HISS predicts that a single N-for-O substitution in amorphous-phase InGaZnO₄ (at an O site originally bonded to In at 2.05 Å, In at 2.06 Å, In at 2.12 Å) (remark: a learned potential made the glass; not checked against measurements, and a related check on crystals missed; a single hole may be bound too weakly; one site in one model) has an E_CBM - E(0/-1) of 0.76 eV and an E(0/-1) - E_VBM of 2.53 eV.